Q: What does HSE06 give for the titanium adatom defect on an unsupported 2H-WSe2 monolayer with 4% in-plane biaxial tensile strain (remark: the same atoms are lower as another defect; the spin is unsure; a carrier spreads over the cell; such sites, shapes and spins missed their lab check)?
A: The overall spin moment when the charge is 0 is 2 Bohr magnetons.